DFT results

Cl4OW [I4, tetragonal], under biaxial strain of -0.5% in the (001) plane | DFT-HSE06 | computed smallest direct gap 2.626 eV